Simulation summary

the reaction Al(CH3)2Cl* → Al(CH3)Cl* + CH3* on Mo(111) by harmonic transition-state theory on rev-vdW-DF2 (remark: this method missed its lab check on barriers) => log10 of the forward rate constant in s⁻¹ (200 °C) 7.3, log10 of the forward rate constant in s⁻¹ (300 °C) 8.2, log10 of the forward rate constant in s⁻¹ (400 °C) 8.8, log10 of the backward rate constant in s⁻¹ (300 °C, per site at unit coverages) 8.6, log10 of the reaction probability per collision from the gas (300 °C) 0.0
silicon carbide (space group #216), Bi substituting for Si at the (111) coherent twin boundary, ortho-twin, in the +1 charge state by r2SCAN meta-GGA => Bader charge of Bi (on the site nearest the fault plane) 1.38 e, distance from Bi to its nearest atom (on the site nearest the fault plane) 2.142 Å, Bader charge of Bi (far from the fault) 1.39 e, distance from Bi to its nearest atom (far from the fault) 2.14 Å
a-InGaZnO4, O atom (neighbours Zn at 1.96 Å (which has 4 O), In at 2.18 Å (4 O), In at 2.19 Å (3 O), In at 2.22 Å (5 O); 3.36 Å from the defect) at an O vacancy holding one H (charge 0; as H on metal; the missing O was bonded to 2 In and 1 Zn; nearest metals In at 1.9 Å, In at 2.2 Å, Zn at 2.4 Å, Ga at 3.4 Å and Ga at 3.6 Å) by r2SCAN meta-GGA (remark: not checked against measurements; a learned potential made the glass; it may ionize in a larger cell; this form is never the stable one in HSE06) => isotropic ¹⁷O hyperfine coupling -100 MHz, principal ¹⁷O hyperfine value (smallest in size) -89.0 MHz, principal ¹⁷O hyperfine value (middle in size) -89.0 MHz, principal ¹⁷O hyperfine value (largest in size) -123 MHz
the aqueous cleavage of the Zr-N bond of Zr(OH)3-NHZr(OH)3 (a cluster model of the oxidised surface of a nitride of Zr) by water, 3 further explicit waters, in pure water, hydrolysis by ωB97M-V/SMD//B3LYP-D4 (remark: this method missed its lab check; no saddle was found, so a constrained structure stands in for it; includes the metal's uptake of water; the metal may hold too few waters; forms with a further bridge, which can be much lower, were left out) => electronic energy of the transition state relative to the separated reactants (Zr-N breaks) -136.4 kJ/mol
amorphous Ga-Zn oxide (Ga:Zn = 1:1), Ga atom (bonded to 4 O; 2.93 Å from the defect) at interstitial H (charge -1; as H on metal; nearest metals Zn at 1.6 Å, Ga at 2.2 Å, Ga at 2.4 Å, Ga at 2.9 Å and Ga at 3.0 Å) by LAK on r2SCAN geometries (remark: such values missed their lab check; a learned potential made the glass; usually not the lowest form at this charge) => quadrupole coupling C_Q of ⁷¹Ga 14.0 MHz
adsorbate-free W(100), one impact of a neutral 8 eV He atom, incidence along the surface normal, impact parameters of 1.16 Å and 1.63 Å with respect to two first-layer W atoms, surface temperature 0 K, depth counted downward from the top host atom by r2SCAN molecular dynamics (remark: one trajectory, not a mean) => distance from the projectile to its nearest atom (at 23.8 fs) 1.53 Å, distance from the projectile to its nearest atom (at 28.3 fs) 2.04 Å, distance from the projectile to its nearest atom (at 32.1 fs) 2.46 Å, distance from the projectile to its nearest atom (at 35.7 fs) 2.97 Å, distance from the projectile to its nearest atom (at 39.2 fs) 3.36 Å, distance from the projectile to its nearest atom (at 42.7 fs) 3.66 Å
layered hexagonal (held flat) GaN with compensating vacancies on 4.17% of the cation sites and compensating vacancies on 4.17% of the N sites, Ga46N46 cell at its equilibrium lattice parameters by HSE06 on r2SCAN+rVV10 geometries (remark: not checked against measurements) => energy relative to the wurtzite phase 373.5 meV per formula unit
asymmetric 35° grain boundary (4 -7 7)/(-8 -3 3) in D022 Al3Ti by r2SCAN meta-GGA (remark: not checked against measurements) => grain boundary energy 1.51 J/m²
P4mm BaTiO3(001) ferroelectric capacitor with RuO2-terminated SrRuO3(001) top and bottom electrodes in short circuit, 17 cation planes thick, ending in BaO, cubic perovskite SrRuO3 strained to fit the film, abrupt single-domain model, with Sr in place of all the outermost cations at its top interface, at the top electrode by PBEsol on r2SCAN+rVV10 geometries (remark: the same calculation in r2SCAN+rVV10 missed its lab check; sensitive to spin; a band edge may be pinned at the Fermi level; includes any change in the interface's bonding) => change in the electron barrier on polarization switching (pointing away from the electrode minus toward it) 0.72 eV
amorphous SiO2 with 4.1 OH per nm², tetrakis(dimethylamido)hafnium adsorbed on a full inhibitor layer of benzotriazole (bound by benzotriazole + OH* → C6H4N3* + H2O; 2.1 per nm²), 1.45 nm² cell by optB88-vdW//r2SCAN+rVV10 (remark: not checked against measurements; one patch of a glass that a learned potential made; the slab has a lower form) => molecular adsorption energy (negative if bound) -1.23 eV
GaAs (space group F-43m), recoiling As atom, bonded to 4 Ga, 144-atom cell at 0 K, kicked along [0.75 0.4 1], 54° from pointing at a bonded neighbour, on a line that passes 1.3 Å from the As atom 3.8 Å ahead, one trajectory after a recoil of 14.3 eV by PBEsol on r2SCAN geometries (remark: not checked against measurements) => energy stored in the relaxed damage 2.29 eV
clean (010) face of orthorhombic NiSi (Pnma, shortest axis b), C atom (in C4F5; bonded to 2 F and C, and to Si of the surface) of reacted hexafluorobutadiene (split into C4F5 (on Ni and Si) and F (on Si)), adsorbed at a surface density of 0.89 × 10¹⁴ per cm² by RPBE ΔSCF on r2SCAN+rVV10 geometries (remark: its lab check passed, but had no case like this; the thin slab distorts; the surface is metastable, as it has a lower form; other products may be lower) => core-level C 1s binding energy (from the Fermi level, calibrated to one measured line) 287.56 eV
wurtzite-type AlN doped with silicon on 2.08% of the cation sites and carbon on 2.08% of the anion sites, fully relaxed, single Al47SiCN47 SQS by r2SCAN+rVV10 => effective coordination number of Al 4.0, mean bond length of Al 1.891 Å, effective coordination number of Si 4.0, mean bond length of Si 1.799 Å, effective coordination number of N 4.0, mean bond length of N 1.888 Å
Bi-doped SiGe (F-43m, 3.7×10²⁰ cm⁻³, 1.56% of Ge sites substituted), neutral dopants arranged periodically in an ordered alloy, cell fixed to the undoped r2SCAN cell by r2SCAN meta-GGA (remark: not checked against measurements) => mean linear lattice strain if the cell were freed 0.160 %, linear lattice strain per dopant density 4.37 Å³, calculated change in the band gap from the dopants' lattice strain alone 0.007 eV
gas-phase reaction [BMe2(OEt)]2 → 2 BMe2(OEt) by PBE0-D3(BJ) (remark: not checked against measurements) => dissociation enthalpy at 298 K 24.9 kJ/mol, reaction entropy at 298 K and 1 bar 232 J/(mol K)
amorphous In-Ga-Zn oxide (In:Ga:Zn = 2:3:1), In atom (bonded to 5 O and 1 H; to 5 O without the defect; 2.17 Å from the defect) at an O vacancy holding two H (charge 0; as two H on metals; the missing O was bonded to 2 In, 1 Ga and 1 Zn; nearest metals In at 1.8 Å, Ga at 2.1 Å, Zn at 2.4 Å, In at 2.4 Å and In at 3.4 Å) by r2SCAN meta-GGA (remark: not checked against measurements; a learned potential made the glass; with the core hole its sign may differ) => initial-state In 1s binding-energy shift (relative to its element's mean in the defect-free film) 0.19 eV, initial-state In 1s binding-energy shift (relative to the same atom without the defect) 0.22 eV
water-solvated [Ni(C7H3NO4)(H2O)3] complex, octahedral, triplet, ligand bound by 2 carboxyl O and 1 ring N; ligand, in any protonation state: dipicolinate by B3LYP-D4/C-PCM with no outer waters => highest harmonic wavenumber 3827 cm-1
Si2N2O on Si(001), Si atom (bonded to 2 N at 1.74 to 1.79 Å and 2 Si at 2.39 to 2.40 Å; 0.7 Å into the Si from the interface) in a stack by r2SCAN ΔSCF on HSE06 geometries (remark: atoms' shifts narrowly missed their lab check; one small model of the interface; the frozen core made Si's shifts 12% too large in test molecules) => core-level Si 2p binding-energy shift (relative to the mean line inside the Si) 1.64 eV
Be interstitial in a-Si3N4, charge +1 e, most stable site in each amorphous cell, cell-averaged by r2SCAN meta-GGA (remark: a learned potential made the glass; the guest binds to a flaw of the glass in some cells; charge or spin leaves the guest in some cells) => Bader charge of Be 1.72 e, net spin moment 1 μB
monoclinic hafnia, Ag_i center, total magnetic moment 1 μB for q = +2 and 0 μB for q = +1 by r2SCAN meta-GGA (remark: the host also self-traps holes; such energies were too low in their lab check) => vertical photoionization energy (hole release from charge +2) 2.28 eV
cyclo[C(CHC)CCCHCH]* on Ru(10-15) by rev-vdW-DF2 => net Bader charge on the adsorbate -1.41 e, work function change on adsorption (one adsorbate per 1.35 nm²) -0.35 eV, highest harmonic wavenumber of the adsorbate 3102 cm-1
non-crystalline HfO2 layer over a non-crystalline Al2O3 underlayer, O atom (bonded to 1 H at 0.96 Å and 2 Al at 1.89 to 1.99 Å; bonded to the added H; 2.6 Å into the amorphous Al2O3 from the interface) at interstitial H (charge +1; 1.9 Å into the amorphous Al2O3 from the interface) in a stack by PBEsol ΔSCF on HSE06 geometries (remark: atoms' shifts narrowly missed their lab check; one small model of the interface) => core-level O 1s binding-energy shift (relative to the same atom without the defect) 2.52 eV, initial-state part of the O 1s shift (relative to the same atom without the defect) 2.16 eV, final-state (screening) part of the O 1s shift (relative to the same atom without the defect) 0.36 eV
bare Rh(111) slab, O atom (bonded to 2 H, and to Rh of the surface) of intact adsorbed H2O, adsorbed at a surface density of 1.01 × 10¹⁴ per cm² by r2SCAN+rVV10 => bond length O-H 0.97 Å, bond length O-Rh (to the surface) 2.24 Å, height above the adsorbate-free surface's top heavy atom 2.3 Å
gaseous CF3OH, name: trifluoromethanol by CCSD(T)//ωB97X-D3(BJ) => vertical ionization energy 13.89 eV, adiabatic ionization energy 12.95 eV
clean Si(001)-2×1, with its top three layers of Ge, reaction SiH3CH3(g) → SiH2CH3* + H* (dissociative adsorption) at the two atoms of one dimer (bare Ge and bare Ge), 2.36 nm² cell by RPBE//r2SCAN+rVV10 (remark: not checked against measurements) => adsorption energy before reaction (negative if bound) 0.08 eV, reaction energy (from the separated reactants to the product) -0.73 eV
silicon-rich hydrogenated amorphous silicon nitride (SiN:H) with 13% H (modelled as Si52N56H16), reaction Si-N + NH3 → Si-NH2 + H-N of one molecule with one Si-N bond, at one 1.83 Å bond picked for a low product, with the attacked Si bonded to 3 N and 1 Si, and the leaving N to 3 Si at angles of 114° and 125° to the bond by r2SCAN+rVV10 (remark: not checked against measurements; the glass is a bond-switching model) => energy of the molecule beside the bond before it reacts (relative to the free gas and the empty glass) -0.59 eV
CH3 adsorbed on Al-terminated γ-TiAl(110) by rev-vdW-DF2 => shortest bond from adsorbate C to surface Al 2.00 Å, C-H bond length within the adsorbate 1.10 Å
fifth transition state in the aqueous cleavage of the Si-O bond of Si(OH)F2-OSiH3 (a cluster model of SiO2) by F⁻, 6 further explicit waters, etchant at 1 mol/L, associative path; at this point: Si-O breaks by ωB97M-V/SMD//B3LYP-D4 => Si-O Wiberg bond order (bond to the leaving group) 0.14, intrinsic atomic orbital charge on the central Si 1.97 e, intrinsic atomic orbital charge on the leaving O -0.89 e
S substituting for Sc at the metastable form of the coincidence interface of Al3Sc(111) with N-terminated wurtzite AlN(000-1), substituting on the most compressed Sc site, one solute atom per 1.16 nm², matched at 4:13 surface cells, rotated by 13.9°, AlN strained by 3.2% and 3.2% by r2SCAN meta-GGA (remark: not checked against measurements; an idealized interface, with no sites tried inside the AlN; the clean interface may be only metastable; the solute relaxes over 1 Å off that site) => segregation energy from a substitutional site in bulk Al3Sc (negative if bound) -1.49 eV
argutite (germania), As_Ge-F_O associate, most favourable atomic arrangement for each defect charge by DD-r2SCAN (remark: not checked against measurements) => lowest principal value of the elastic dipole (positive if it expands the crystal) (charge 0) 15.7 eV, middle principal value of the elastic dipole (positive if it expands the crystal) (charge 0) 16.6 eV, highest principal value of the elastic dipole (positive if it expands the crystal) (charge 0) 23.0 eV
gaseous CuCp(N2), name: (cyclopentadienyl)(dinitrogen)copper by ωB97X-D3(BJ) => Cu-C distance (center to ligand) 2.197 Å, Cu-N distance (center to ligand) 1.845 Å, Cp-Cu-N angle 180 degrees
Nb3Si (space group I-4), r2SCAN structure by r2SCAN with spin–orbit coupling => product ρλ of resistivity and mean free path (constant mean free path, along a) 30.8 ×10⁻¹⁶ Ω m², product ρλ of resistivity and mean free path (constant mean free path, along c) 45.5 ×10⁻¹⁶ Ω m², product ρλ of resistivity and mean free path (constant mean free path, from the conductivity's mean over directions) 34.5 ×10⁻¹⁶ Ω m²